Crystal, Case, Method, Result
gas-phase silylation Ni(CH2CHCH2)Cp + SiH4 → Ni(CH2CHCH2)(SiH3) + CpH, -, ωB97X-D3(BJ), "internuclear separation of the reacting Ni–C bond in the first reactant 2.08 Å; first-reactant Mayer bond order for the Ni–C bond that undergoes reaction 1.74; Ni Hirshfeld charge (first reactant) 0.10 e; length of the reacting H–Si bond in the second reactant 1.48 Å; H-Si Mayer BO (reacting bond, reactant 2) 0.96"
reactant complex of the gas-phase ligand exchange NiCp2 + AlH3 → NiHCp + AlH2Cp, spin multiplicity 3, ωB97X-D3(BJ), d(Ni–C) for the bond broken by the reaction 2.17 Å; Mayer bond order of the reaction's scissile Ni–C bond 1.77; d(Al–H) for the bond broken by the reaction 1.59 Å; Mayer bond order of the reaction's scissile Al–H bond 0.94; r(Ni–H) for the bond made in the reaction 3.43 Å; MBO of the Ni–H bond that forms in the reaction 0.00
the transition state of the gas-phase ligand exchange Ni(CH2CHCH2)Cp + Zn(C2H5)2 → Ni(C2H5)Cp + Zn(CH2CHCH2)(C2H5), singlet path, ωB97X-D3(BJ), breaking Ni–C bond length 2.00 Å; order of the breaking nickel-carbon bond from Mayer analysis 0.96; breaking Zn–C bond length 2.47 Å; order of the breaking zinc-carbon bond from Mayer analysis 0.20; incipient Ni–C bond distance 1.98 Å; Ni–C Mayer bond order (forming bond) 0.76
the gas-phase ligand exchange Ni(CH2CHCH2)Cp + AlH3 → NiH(CH2CHCH2) + AlH2Cp, -, ωB97X-D3(BJ), "internuclear separation of the reacting Ni–C bond in the first reactant 2.08 Å; first-reactant Mayer bond order for the Ni–C bond that undergoes reaction 1.74; Ni Hirshfeld charge (first reactant) 0.10 e; length of the reacting Al–H bond in the second reactant 1.59 Å; Al-H Mayer BO (reacting bond, reactant 2) 0.95; Hirshfeld charge on Al in the second reactant 0.49 e"
gaseous Ni(CO)3(NMe3), name: tricarbonyl(trimethylamine)nickel, ωB97X-D3(BJ), center-to-ligand Ni-C separation 1.807 Å; Ni-N internuclear distance 2.137 Å; smallest C–Ni–C valence angle 112 °; widest angle at nickel between two Ni–C bonds 113 °; carbon–nickel–nitrogen angle 106 °
transition state of the gas-phase ligand exchange Ni(CH2CHCH2)Cp + SiH2Cl2 → NiHCp + SiHCl2CH2CHCH2, along the singlet reaction coordinate, ωB97X-D3(BJ), breaking Ni–C bond length 2.09 Å; order of the breaking nickel-carbon bond from Mayer analysis 0.41; breaking Si–H bond length 2.06 Å; order of the breaking silicon-hydrogen bond from Mayer analysis 0.24; incipient Ni–H bond distance 1.45 Å; Ni–H Mayer bond order (forming bond) 0.69
the product complex of the gas-phase protolysis NiCp2 + HI → NiCpI + CpH, triplet, ωB97X-D3(BJ), d(Ni–C) for the bond broken by the reaction 2.48 Å; Mayer bond order of the reaction's scissile Ni–C bond 0.43; d(H–I) for the bond broken by the reaction 5.27 Å; Mayer bond order of the reaction's scissile H–I bond 0.00; r(Ni–I) for the bond made in the reaction 2.50 Å; MBO of the Ni–I bond that forms in the reaction 0.96
product complex of the gas-phase ligand exchange NiCp2 + AlCl3 → NiCpCl + AlCpCl2, spin multiplicity 3, ωB97X-D3(BJ), d(Ni–C) for the bond broken by the reaction 4.85 Å; Mayer bond order of the reaction's scissile Ni–C bond 0.00; d(Al–Cl) for the bond broken by the reaction 2.24 Å; Mayer bond order of the reaction's scissile Al–Cl bond 0.78; r(Ni–Cl) for the bond made in the reaction 2.44 Å; MBO of the Ni–Cl bond that forms in the reaction 0.40
transition state of the gas-phase protolysis Ni(CH2CHCH2)Cp + N2H4 → Ni(NH2NH)Cp + CH3CHCH2, along the singlet reaction coordinate, ωB97X-D3(BJ), breaking Ni–C bond length 2.06 Å; order of the breaking nickel-carbon bond from Mayer analysis 0.93; breaking H–N bond length 1.38 Å; order of the breaking hydrogen-nitrogen bond from Mayer analysis 0.35; incipient Ni–N bond distance 1.87 Å; Ni–N Mayer bond order (forming bond) 0.81
the transition state of the gas-phase ligand exchange Ni(CH2CHCH2)2 + SiH2Cl2 → Ni(CH2CHCH2)Cl + SiH2ClCH2CHCH2, singlet path, ωB97X-D3(BJ), breaking Ni–C bond length 2.01 Å; order of the breaking nickel-carbon bond from Mayer analysis 1.52; breaking Si–Cl bond length 2.50 Å; order of the breaking silicon-chlorine bond from Mayer analysis 0.44; incipient Ni–Cl bond distance 2.28 Å; Ni–Cl Mayer bond order (forming bond) 0.60
transition state for the gas-phase protolysis reaction Ni(CH₂CHCH₂)₂ + HCl → Ni(CH₂CHCH₂)Cl + CH₃CHCH₂, along the singlet reaction coordinate, ωB97X-D3(BJ), breaking Ni–C bond length 1.97 Å; order of the breaking nickel-carbon bond from Mayer analysis 1.60; breaking H–Cl bond length 1.57 Å; order of the breaking hydrogen-chlorine bond from Mayer analysis 0.47; incipient Ni–Cl bond distance 2.51 Å; Ni–Cl Mayer bond order (forming bond) 0.37
intermediate in the gas-phase ligand metathesis Ni(CH₂CHCH₂)₂ + AlCl₃ → Ni(CH₂CHCH₂)Cl + Al(CH₂CHCH₂)Cl₂, "spin singlet, original and newly formed bonds coexisting", ωB97X-D3(BJ), d(Ni–C) for the bond broken by the reaction 2.11 Å; Mayer bond order of the reaction's scissile Ni–C bond 0.86; d(Al–Cl) for the bond broken by the reaction 2.24 Å; Mayer bond order of the reaction's scissile Al–Cl bond 0.71; r(Ni–Cl) for the bond made in the reaction 2.26 Å; MBO of the Ni–Cl bond that forms in the reaction 0.53